crystal  space group  theory  calculated bandgap [eV]
KLaTe2  R-3m, #166  HSE06 hybrid DFT  2.20